Calculated properties

1. tetragonal CaGa2PdPt (I-4m2), Ge on the Ga site, sublattice concentration 1/10: WC (remark: doubtful: it includes the strain energy of another functional's geometry) substitution energy 0.00 eV
2. monoclinic Ag2Br2HgI2 (C2), Zn on the Ag site (site 1 of 2), sublattice concentration 1/10: r2SCAN+D3(BJ) substitution energy 0.01 eV
3. tetragonal BaBi2Pd4 (P42/mnm), Pb on the Bi site, sublattice concentration 1/8: PET-OMat-S (machine-learned potential) substitution energy 0.20 eV
4. cubic strontium titanium oxide, Ir on the Ti site, sublattice concentration 1/8: r²SCAN (remark: doubtful) substitution energy 8.13 eV
5. thortveitite-type indium pyrosilicate, Ga on the In site, sublattice concentration 1/8: MS0 (remark: doubtful: it includes the strain energy of another functional's geometry) substitution energy -0.04 eV
6. orthorhombic strontium zincate (Pna21), H on the O site (site 1 of 2), sublattice concentration 1/16: GGA-PBEsol (remark: doubtful: the cells may differ in a second way, such as a distortion that only some of them made, so their differences needn't come from the stated change) substitution energy 4.29 eV
7. cubic NiTi2 (Fd-3m), Lu on the Ti site (14-fold site), sublattice concentration 1/16: GGA-PBEsol substitution energy 0.38 eV
8. tetragonal NiSiZr (P4/nmm), Al on the Ni site, sublattice concentration 1/8: MACE-MPA-0 (machine-learned potential) substitution energy 0.46 eV
9. tetragonal Au2Nb3 (I4/mmm), Pb on the Au site, sublattice concentration 1/10: SevenNet-l3i5 (machine-learned potential) substitution energy 1.25 eV
10. orthorhombic ordered ZnS0.25Se0.5Te0.25 (Amm2), Al on the Zn site (next to 2 Se and 2 Te), sublattice concentration 1/16: GGA-PBEsol substitution energy 0.72 eV
11. trigonal C2NZr6 (P-31m), Hf on the Zr site, sublattice concentration 1/18: GGA-PBEsol substitution energy -0.03 eV
12. rhombohedral La3Pd4 (R-3), Ba on the La site, sublattice concentration 1/12: mBEEF (remark: doubtful: it includes the strain energy of another functional's geometry) substitution energy 0.99 eV